Simulation summary

SiGe (F-43m) with Tl on 3.12% of the Si sites (7.3×10²⁰ cm⁻³) (ordered alloy, periodic array of neutral dopants, at the undoped r2SCAN lattice, no spin-orbit coupling) was studied in LAK on r²SCAN geometries (remark: not checked against measurements), where its Fermi level below the valence band edge (undoped host with as many holes in rigid bands) equals 0.289 eV and its density of states at the Fermi level (undoped host with as many holes in rigid bands) equals 4.1e+21 per eV per cm³.
Within HSE06 on r²SCAN geometries, B-doped 4H-SiC (P6₃mc, 3.0×10²¹ cm⁻³, 6.25% of Si sites substituted) (uncharged dopants in a regular array, each on a hexagonal site next to 4 carbon atoms, r2SCAN lattice as before doping, 3m symmetry at the dopant, SOC ignored) (remark: not checked against measurements; another form is close in energy, and other methods may prefer it; the Fermi level is uncertain) is found to have a Fermi level below the valence band edge of 0.400 eV and a Fermi level below the conduction band edge of 3.331 eV.
C-substituted InAs (F-43m, 3.12% C occupancy on the As site, 5.6×10²⁰ cm⁻³) (without spin-orbit coupling, r2SCAN+rVV10 cell size and shape kept as before doping, periodically spaced neutral dopants) was studied in TASK on r²SCAN geometries (remark: not checked against measurements), where its Fermi level below the valence band edge (undoped host with as many holes in rigid bands) equals 0.188 eV and its density of states at the Fermi level (undoped host with as many holes in rigid bands) equals 4.5e+21 per eV per cm³.
Within TASK on r²SCAN geometries, InAs (F-43m) with Ge on 3.7% of the As sites (6.6×10²⁰ cm⁻³) (periodic array of neutral dopants, at the undoped r2SCAN+rVV10 lattice, no spin-orbit coupling) (remark: not checked against measurements) is found to have a Fermi level below the valence band edge (undoped host with as many holes in rigid bands) of 0.210 eV and a density of states at the Fermi level (undoped host with as many holes in rigid bands) of 4.9e+21 per eV per cm³.
Within r2SCAN, B-substituted SiGe (F-43m, 1.56% B occupancy on the Si site, 3.7×10²⁰ cm⁻³) (periodically doped ordered alloy, neutral impurities, r2SCAN cell parameters from before doping, excluding SOC) (remark: not checked against measurements) is found to have a Fermi level below the valence band edge (undoped host with as many holes in rigid bands) of 0.190 eV and a density of states at the Fermi level (undoped host with as many holes in rigid bands) of 3e+21 per eV per cm³.
V-doped 2H-WSe2 (P63/mmc) with 3.12% of W sites substituted (5.0×10²⁰ cm⁻³) (layered bulk, neutral dopants in a periodic supercell, undoped r2SCAN+rVV10 lattice parameters, without SOC) was studied in LAK on r²SCAN+rVV10 geometries (remark: not checked against measurements; the sampled k-points may miss some valleys), where its Fermi level below the valence band edge (undoped host with as many holes in jellium) equals 0.265 eV.
Within r²SCAN on r²SCAN+rVV10 geometries, Ta-doped 2H-WSe2 (P63/mmc) with 4.17% of W sites substituted (6.7×10²⁰ cm⁻³) (layered bulk, neutral dopants in a periodic supercell, undoped r2SCAN+rVV10 lattice parameters, without SOC) (remark: not checked against measurements; the sampled k-points may miss some valleys) is found to have a Fermi level below the valence band edge of 0.259 eV and a Fermi level below the conduction band edge of 1.361 eV.
Within r2SCAN, B-substituted SiGe (F-43m, 3.12% B occupancy on the Ge site, 7.3×10²⁰ cm⁻³) (periodically doped ordered alloy, neutral impurities, r2SCAN cell parameters from before doping, excluding SOC) (remark: not checked against measurements) is found to have a Fermi level below the valence band edge (undoped host with as many holes in jellium) of 0.295 eV.
Within HSE06 on r²SCAN geometries, 3C-SiC (F-43m) with Al on 6.25% of the Si sites (3.0×10²¹ cm⁻³) (periodic array of neutral dopants, at the undoped r2SCAN lattice, no spin-orbit coupling) (remark: not checked against measurements) is found to have a Fermi level below the valence band edge (undoped host with as many holes in rigid bands) of 0.271 eV and a density of states at the Fermi level (undoped host with as many holes in rigid bands) of 1.5e+22 per eV per cm³.
Zn-substituted GaAs (F-43m, Ga-site dopant fraction 6.25%, dopant concentration 1.4×10²¹ cm⁻³) (without spin-orbit coupling, periodic arrangement of neutral dopant atoms, undoped bulk r2SCAN cell dimensions) was studied in HSE06 on r²SCAN geometries (remark: not checked against measurements), where its Fermi level below the valence band edge (undoped host with as many holes in jellium) equals 0.358 eV.
Within LAK on r²SCAN geometries, SiGe (F-43m) with Al on 1.56% of the Si sites (3.7×10²⁰ cm⁻³) (ordered alloy, periodic array of neutral dopants, at the undoped r2SCAN lattice, no spin-orbit coupling) (remark: not checked against measurements) is found to have a Fermi level below the valence band edge of 0.180 eV and a Fermi level below the conduction band edge of 1.250 eV.
Within TASK on r²SCAN+rVV10 geometries, N-doped 2H-WS2 (P63/mmc) with 2.08% of S sites substituted (7.7×10²⁰ cm⁻³) (layered bulk, neutral dopants in a periodic supercell, undoped r2SCAN+rVV10 lattice parameters, without SOC) (remark: not checked against measurements) is found to have a Fermi level below the valence band edge (undoped host with as many holes in jellium) of 0.440 eV.
substitutional Si_(1−x)In_x (Fd-3m, x = 3.12%, [In] = 1.5×10²¹ cm⁻³) (without spin-orbit coupling, periodic arrangement of neutral dopant atoms, undoped bulk r2SCAN cell dimensions) was studied in HSE06 on r²SCAN geometries (remark: not checked against measurements), where its Fermi level below the valence band edge (undoped host with as many holes in rigid bands) equals 0.394 eV and its density of states at the Fermi level (undoped host with as many holes in rigid bands) equals 6.3e+21 per eV per cm³.
Si3Ge in the P-4m2 structure with 12.5% B occupancy of the Ge sublattice (1.5×10²¹ cm⁻³) (periodically doped ordered alloy, neutral impurities, r2SCAN cell parameters from before doping, excluding SOC) was studied in LAK on r²SCAN geometries (remark: not checked against measurements), where its Fermi level below the valence band edge (undoped host with as many holes in rigid bands) equals 0.422 eV and its density of states at the Fermi level (undoped host with as many holes in rigid bands) equals 6e+21 per eV per cm³.
Within LAK on r²SCAN geometries, Zn-substituted InAs (F-43m, In-site dopant fraction 6.25%, dopant concentration 1.1×10²¹ cm⁻³) (without spin-orbit coupling, r2SCAN+rVV10 cell size and shape kept as before doping, periodically spaced neutral dopants) (remark: not checked against measurements) is found to have a Fermi level below the valence band edge of 0.263 eV and a Fermi level below the conduction band edge of 0.847 eV.
2H-WS2 (P63/mmc) with Nb on 3.12% of the W sites (5.7×10²⁰ cm⁻³) (bulk layered crystal, periodic array of neutral dopants, at the undoped r2SCAN+rVV10 lattice, no spin-orbit coupling) was studied in HSE06 on r²SCAN+rVV10 geometries (remark: not checked against measurements), where its Fermi level below the valence band edge (undoped host with as many holes in jellium) equals 0.395 eV.
Within TASK on r²SCAN geometries, Al-substituted Si3Ge (P-4m2, 2.08% of Ge atoms replaced, dopant density 2.5×10²⁰ cm⁻³) (periodically doped ordered alloy, neutral impurities, r2SCAN cell parameters from before doping, excluding SOC) (remark: not checked against measurements) is found to have a Fermi level below the valence band edge of 0.171 eV and a Fermi level below the conduction band edge of 0.898 eV.
3C-SiC (F-43m) with Al on 3.7% of the Si sites (1.8×10²¹ cm⁻³) (periodic array of neutral dopants, at the undoped r2SCAN lattice, no spin-orbit coupling) was studied in LAK on r²SCAN geometries (remark: not checked against measurements), where its Fermi level below the valence band edge equals 0.171 eV and its Fermi level below the conduction band edge equals 2.249 eV.
Within LAK on r²SCAN geometries, Ge-substituted InAs (F-43m, As-site dopant fraction 6.25%, dopant concentration 1.1×10²¹ cm⁻³) (without spin-orbit coupling, r2SCAN+rVV10 cell size and shape kept as before doping, periodically spaced neutral dopants) (remark: not checked against measurements) is found to have a Fermi level below the valence band edge of 0.235 eV and a Fermi level below the conduction band edge of 0.768 eV.